DFT results

compound, symmetry, theory, result
trigonal RbNiRuCl6, "P312, #149", r2SCAN+U+rVV10, computed least direct gap 0.64 eV
tetragonal K2RaSnPo4, "I-42m, #121", HSE06 hybrid DFT, computed band gap 1.05 eV
RbBeInI4, P21/m, r2SCAN+rVV10, formation energy -0.93 eV per atom
tetragonal Li2HgGeO4, "I-42m, #121", r2SCAN meta-GGA, hole mass (in the ab plane) 1.5 m_e; hole mass (along c) 4.6 m_e
monoclinic Al2VCl8, "C2/c, #15", r2SCAN+U+rVV10, bulk over shear modulus 1.69; longitudinal sound speed 3.10 km/s; transverse sound speed 1.79 km/s; mean sound speed 1.98 km/s; Debye temperature 202 K; minimum lattice thermal conductivity 0.43 W/(m K)
FeZr6Cl14, Cmce, r2SCAN+rVV10, bulk over shear modulus 1.64; longitudinal sound speed 3.64 km/s; transverse sound speed 2.11 km/s; mean sound speed 2.34 km/s; Debye temperature 236 K; minimum lattice thermal conductivity 0.50 W/(m K)
rhombohedral BiHfTe, "R-3m, #166", r2SCAN+rVV10, volume 29.7 Å³ per atom
monoclinic NaGd(SO4)2, "P21/m, #11", r2SCAN shifted to the HSE06 gap, refractive index at 589 nm (along b) 1.58; refractive index at 589 nm (at 34° from a) 1.58; refractive index at 589 nm (at 41° from c) 1.63